Calculated properties

Task: estimate the optB88-vdW result for ordered Sn₁.₅Ge₀.₅C (Imm2).
Answer: DOS within ~0.2 eV of EF 0.079 states/eV per atom

Task: estimate the PW91 result for AlB₂N₂P (Cm).
Answer: DOS within ~0.2 eV of EF 0.098 states/eV per atom

Q: What does DFT (LDA) give for CdCuO₂ (R3m)?
A: The DOS within ~0.2 eV of EF is 0.830 states/eV per atom, the mean Fermi velocity ⟨vF⟩ is 1.878 10⁵ m/s and the largest atomic spin magnetic moment is 0.000 Bohr magnetons.

Q: What does PW91 give for Ru₂CoAgAl₄ (R3̄m)?
A: The DOS within ~0.2 eV of EF is 0.422 states/eV per atom.

Task: estimate the LAK result for HfSnSe4 (R-3m) (at 6 GPa).
Answer: DOS within ~0.2 eV of EF 0.536 states/eV per atom

Task: estimate the DFT (LDA) result for ordered Sn₀.₅Si₀.₁₂₅Ge₀.₃₇₅ (P3m1) (remark: doubtful).
Answer: DOS within ~0.2 eV of EF 0.027 states/eV per atom

Task: estimate the DFT-PBEsol result for GdCu5 (P6/mmm) (-1% uniaxial strain along [11-20]).
Answer: DOS within ~0.2 eV of EF 0.595 states/eV per atom, spin polarisation of the electronic states near the Fermi level 3.43 %, largest atomic spin magnetic moment 6.826 Bohr magnetons, strain energy 0.538 meV atom⁻¹ and tension-positive uniaxial stress -1.065 GPa

Q: What does DFT-PBE give for WGeSi (Cmmm) (+2.4% biaxial strain in the (001) plane, other dimensions held)?
A: The DOS within ~0.2 eV of EF is 0.240 states/eV per atom, the strain energy is 24.52 meV atom⁻¹ and the average in-plane normal stress (+ tensile, − compressive) is 10.60 GPa.

Q: What does GFN1-xTB (tight binding) give for TiSi3C4 (Pmm2)?
A: The DOS within ~0.2 eV of EF is 0.474 states/eV per atom.

Task: estimate the DFT (r2SCAN) result for CoCuBC (Amm2).
Answer: DOS within ~0.2 eV of EF 0.486 states/eV per atom and mean Fermi velocity ⟨vF⟩ 2.982 10⁵ m/s

Task: estimate the DFT (r2SCAN) result for half-Heusler MgNiBi (F4̄3m) (2 GPa).
Answer: DOS within ~0.2 eV of EF 0.461 states/eV per atom and mean Fermi velocity ⟨vF⟩ 7.097 10⁵ m/s

Q: What does DFT-PBE give for Ti₃Fe₅ (Im3̄m)?
A: The DOS within ~0.2 eV of EF is 0.632 states/eV per atom, the spin polarisation of the electronic states near the Fermi level is 43.50 % and the largest atomic spin magnetic moment is 2.436 Bohr magnetons.